Simulation summary

neutral complex [Fe(CH2N5)(CH3N5)(OH)2(H2O)2] in water, octahedral, sextet, ligand bound by 2 ring N, protonated at ring N; ligand, in any protonation state: 5-aminotetrazolate / ωB97M-V/SMD//B3LYP-D4 with no outer waters / spin population on Fe 4.27